{"compound": "Ce₂RbS₈Sb", "space_group": "Cm, monoclinic", "method": "r2SCAN+rVV10", "main component V_zz of the EFG tensor at Sb [×10²¹ V/m²]": -20.3, "(V_xx − V_yy)/V_zz at the Sb site": 0.71, "modulus of the antimony nuclear quadrupole coupling e²Qq/h [MHz]": 266, "frequency of the uppermost Sb NQR line [MHz]": 73.9}
{"compound": "In₁₂PdY₄", "space_group": "Im-3m, cubic", "method": "DFT-r2SCAN", "4d orbital population per Y atom (occupied states)": 2.2, "mean energy of the filled yttrium 4d states measured from the Fermi level [eV]": -2.26, "4d orbital population per Pd atom (occupied states)": 9.3, "mean energy of the filled palladium 4d states measured from the Fermi level [eV]": -3.81, "5s orbital population per In atom (occupied states)": 1.1, "mean energy of the filled indium 5s states measured from the Fermi level [eV]": -5.79}
{"compound": "PaPu₃Rb₄S₈", "space_group": "R-3m, rhombohedral", "method": "r2SCAN+rVV10", "shortest Pa–S bond length [angstrom]": 2.77, "shortest Pu–S bond length [angstrom]": 2.83, "shortest Rb–S bond length [angstrom]": 3.31}
{"compound": "Au₂PdY", "space_group": "Fmmm, orthorhombic", "method": "DFT-r2SCAN", "electronic density of states at the Fermi level N(E_F) [per eV per atom]": 0.33}
{"compound": "CaLa3Rh8", "space_group": "R3m", "method": "DFT-r2SCAN", "mean atoms-in-molecules (AIM) basin volume for Ca [Å3]": 12.5, "mean atoms-in-molecules (AIM) basin volume for La [Å3]": 19.6, "mean atoms-in-molecules (AIM) basin volume for Rh [Å3]": 18.8}
{"compound": "La2AlGe6", "space_group": "C2/m", "method": "DFT-r2SCAN", "shortest Ge–Ge distance [angstrom]": 2.48, "shortest Al–Ge bond length [angstrom]": 2.58, "shortest La–Ge bond length [angstrom]": 3.18}
{"compound": "As₄K₇Nb", "space_group": "Pmn2₁, orthorhombic", "method": "r2SCAN+rVV10", "shortest Nb–As bond length [angstrom]": 2.48, "shortest K–As bond length [angstrom]": 3.14, "shortest K–K distance [angstrom]": 3.23}
{"compound": "SiP (silicon phosphide)", "space_group": "R-3m, rhombohedral", "method": "r2SCAN+rVV10", "ab-plane effective electron mass [m_e]": 0.40, "electron mass parallel to the c-axis [m_e]": 0.42}